Relaxed structures from a DFT study of the reaction HCl* → Cl* + H* on Al/Rh-terminated RhAl(110) precovered with 7.9 P per nm²

They can include metastable forms and reference structures, such as a clean host or a free molecule. Learned potentials proposed many of the starting structures, and made any amorphous part.

A slab (Al32P8Rh32), relaxed in rev-vdW-DF2 with the first 32 atoms held:
72
Lattice="10.3569 0 0 -3.4523 9.7646 0 0 0 22.5" pbc="T T F"
Rh 0.863 1.221 6
Al 3.452 1.221 6
Rh 6.042 1.221 6
Al 8.631 1.221 6
Al 0 3.662 6
Rh 2.589 3.662 6
Al 5.178 3.662 6
Rh 7.768 3.662 6
Rh -0.863 6.103 6
Al 1.726 6.103 6
Rh 4.315 6.103 6
Al 6.905 6.103 6
Al -1.726 8.544 6
Rh 0.863 8.544 6
Al 3.452 8.544 6
Rh 6.042 8.544 6
Al 0 0 8.114
Rh 2.589 0 8.114
Al 5.178 0 8.114
Rh 7.768 0 8.114
Rh -0.863 2.441 8.114
Al 1.726 2.441 8.114
Rh 4.315 2.441 8.114
Al 6.905 2.441 8.114
Al -1.726 4.882 8.114
Rh 0.863 4.882 8.114
Al 3.452 4.882 8.114
Rh 6.042 4.882 8.114
Rh -2.589 7.324 8.114
Al 0 7.324 8.114
Rh 2.589 7.324 8.114
Al 5.179 7.324 8.114
Rh 0.869 1.229 10.181
Al 3.464 1.212 10.249
Rh 6.042 1.218 10.225
Al 8.622 1.229 10.238
Al -0.013 3.671 10.249
Rh 2.589 3.662 10.184
Al 5.184 3.654 10.239
Rh 7.768 3.664 10.225
Rh -0.865 6.103 10.225
Al 1.717 6.106 10.239
Rh 4.315 6.102 10.188
Al -1.716 8.539 10.239
Rh 0.865 8.546 10.227
Rh 6.04 8.542 10.179
Al 6.909 6.098 10.254
Al 3.446 8.547 10.254
Al 6.894 9.75 12.212
Rh 7.744 0.007 12.332
Al 1.728 2.444 12.261
Rh 9.445 2.412 12.348
Rh 4.357 2.461 12.341
Rh 0.867 4.929 12.341
Al 3.461 4.894 12.276
Rh 6.054 4.857 12.329
Rh -2.576 7.304 12.333
Rh 2.562 7.327 12.328
Al 5.18 7.325 12.323
Rh -0.875 9.709 12.349
Al 6.902 2.435 12.44
Al 8.628 4.88 12.444
Al -0.004 7.32 12.44
Al 1.724 9.762 12.444
P 9.845 1.255 14.356
P 3.863 3.465 14.413
P 1.982 4.801 14.411
P -2.099 9.697 14.356
P 5.187 5.283 14.523
P 3.258 6.653 14.522
P 6.993 7.842 14.549
P 5.061 9.213 14.548
